Calculated properties

GGA-PBEsol gives Ta2VMo3 (P4/mmm) (remark: without LO-TO splitting) a highest phonon wavenumber at q = 0 (without LO–TO splitting) of 302 cm^-1.
PBEsol+D3(BJ) gives the lithium calcium selenide Li2CaSe2 (No. 164) (remark: without LO-TO splitting) a highest phonon wavenumber at q = 0 (without LO–TO splitting) of 384 cm^-1.
MACE-MPA-0 (machine-learned potential) gives hexagonal InFeO3 (No. 194) (at 6 gigapascals) (remark: not the ground state; without LO-TO splitting) a highest phonon wavenumber at q = 0 (without LO–TO splitting) of 563 cm^-1.
MACE-MPA-0 (machine-learned potential) gives the barium calcium gold silicide BaCaAu4Si4 (No. 65) (remark: without LO-TO splitting) a highest phonon wavenumber at q = 0 (without LO–TO splitting) of 357 cm^-1.
r²SCAN gives Ti4Pt (R-3m) (remark: without LO-TO splitting) a highest phonon wavenumber at q = 0 (without LO–TO splitting) of 267 cm^-1.
GGA-PBEsol gives the palladium gallium oxide PdGaO2 (No. 194) (remark: without LO-TO splitting) a highest phonon wavenumber at q = 0 (without LO–TO splitting) of 725 cm^-1.
r²SCAN predicts that ordered CdSe0.75Te0.25 (No. 156) (remark: without LO-TO splitting) has a highest phonon wavenumber at q = 0 (without LO–TO splitting) of 193 cm^-1.
r2SCAN+D3(BJ) predicts that SnCl3Br (Pmn21) (remark: without LO-TO splitting) has a highest phonon wavenumber at q = 0 (without LO–TO splitting) of 387 cm^-1.